1. RhVO4 [Cmcm]: HSE06 calculated band gap Eg 2.13 eV
2. Na3SbS4 [P42/nmc]: r2SCAN magnetization M 0.00 μB/atom
3. Ba2PI2 [C2/m]: r²SCAN+rVV10 ρ_calc 4.51 g cm⁻³, E_coh per atom 3.91 eV per atom
4. SrCaSb [I4/mmm], NSP calculation: r2SCAN formation energy per atom -1.12 eV per atom
5. D022 VAl3 [I4/mmm]: r2SCAN ρ_calc 3.79 g cm⁻³, energy above the lowest-energy combination of other phases -109 meV atom⁻¹, E_coh per atom 4.20 eV per atom, DOS at EF 0.17 per eV per atom
6. K2NbHO3 [I4mm]: r2SCAN volume per atom 15.4 Å^3/atom
7. Tc2MnB3 [Pnma]: r2SCAN elastic shear modulus 137 GPa, modulus of elasticity in tension 356 GPa
8. BaTa2O6 [Imma]: PBE volume per atom 16.8 Å^3/atom
9. Na2BeSi5O12 [C2]: r2SCAN magnetization M 0.00 μB/atom
10. CrBe4Al [P63mc]: PBEsol magnetization M 0.00 μB/atom
11. NbMoO5Cl [Pm]: r²SCAN+rVV10 energy cost of exfoliation per unit area (ΔE_exf) 12.8 meV Å⁻², electron affinity (EA) of the free-standing layer 6.34 eV
12. Ba2B6O11 [Fdd2]: r2SCAN electronic contribution to the dielectric constant from r2SCAN 2.90
13. BaFe2Cl8 [I-4]: r²SCAN+rVV10 ρ_calc 2.79 g cm⁻³, energy above the lowest-energy combination of other phases 17 meV atom⁻¹, E_coh per atom 3.70 eV per atom
14. Zr2Co2BiSb [P-4m2]: r²SCAN+rVV10 ρ_calc 9.21 g cm⁻³, energy above the lowest-energy combination of other phases 3 meV atom⁻¹, E_coh per atom 5.15 eV per atom
15. Ba3HfNb2O9 [P-3m1]: r2SCAN volume per atom 14.1 Å^3/atom
16. Y3Rh8B6 [Fmmm]: r2SCAN volume per atom 13.3 Å^3/atom